First-principles data

Crystal & Case & Functional & Remark & Result \\
\hline
AlN & zirconium substitutional on aluminum neighboring a scandium substitutional on aluminum, charge +1, atom: Zr with 4 N at 2.03 to 2.06 Å, part of the defect & r²SCAN ΔSCF & such values missed their lab check, which had only other elements & Zr 3d BE shift referenced to the zirconium-on-aluminum defect with charge +1 -0.08 eV; initial-state contribution to the Zr 3d core-level shift relative to substitutional Zr on the Al site in charge state +1 -0.06 eV; final-state component of the Zr 3d CLS (vs. Zr_Al with q = +1) -0.02 eV \\
bare Ag(111) & ordered monolayer of the phosphonic acid C11H23O3P (R-PO(OH)2 → RPO3H* + ½ H2, R = undec-10-enyl), 3.47 molecules per nm², 1 per cell & optB88-vdW on rev-vdW-DF2 geometries & not checked against measurements; noisy by about 0.05 eV & surface work function prior to functionalisation 4.82 eV \\